Computed values

LAK gives TaSTe (I-4m2, no. 119) (remark: doubtful) a density of states within about 0.4 eV of the Fermi level of 0.632 states/eV per atom.